First-principles data

Calculations on Ti$_3$TaC$_2$N$_2$ (R$\bar{3}$m) with N12 yield an energy of formation of -1.22 eV/atom.
Calculations on VNbO5 (P4/nmm) with r²SCAN+rVV10 yield a calculated band gap of 1.59 eV.
Calculations on TiNi$_5$ (F$\bar{4}$3m) with DFT (r2SCAN) yield a density of 8.281 g/cm³, a mean distance to the nearest neighbour of 2.420 Å, a lattice constant a of 6.493 Å and a mean distance from the Ti site to its 16 nearest neighbours of 2.723 Å.
With DFT (PBEsol), we obtain for Au$_2$InBi$_2$ (P2$_1$/m) (biaxially strained by +1.6% in the (100) plane, cell otherwise fixed) a mean distance to the nearest neighbour of 2.847 Å, a shortest distance from Au to its first shell of neighbours of 2.799 Å and a longest distance from Au to its first shell of neighbours of 3.357 Å.
Calculations on ZrPt$_2$S$_2$Se$_4$ (Cm) with M06-SX yield a calculated band gap of 1.53 eV.
Calculations on Cu$_3$In$_2$Ge (Amm2) with PET-OMAD-S (machine-learned potential) (remark: without LO-TO splitting) yield a top optical phonon of 180 cm-1.
Calculations on AlNbRu$_4$Co$_2$ (Pmm2) with SevenNet-0 (machine-learned potential) (remark: doubtful: it relaxed to a cell whose proportions differ from the given one's by over 8%) yield an energy of formation of -0.14 eV/atom.
With hybrid DFT (HSE06), we obtain for TaCoNi$_2$ (P4/mmm) a density of states within about 0.2 eV of the Fermi level of 0.134 states/eV per atom, a shear modulus (Hill average) of 125.2 GPa, a Young's modulus (Hill average) of 322.6 GPa, an elastic constant C11 of 379.5 GPa, an elastic constant C12 of 212.1 GPa and an elastic constant C13 of 176.7 GPa.